[RPBE//rev-vdW-DF2] SiCl₃F(ads) → SiCl₃(ads) + F(ads) on CoSi(100) with mixed Co/Si termination (remark: not checked against measurements): reaction energy (each species adsorbed separately) = -0.64 eV